Computed values

According to AM05, hübnerite (WMnO4) has a m_spin(Mn) of 3.88 Bohr magnetons. Experimentally, it has an ordered moment of 4.42 μB (for Mn).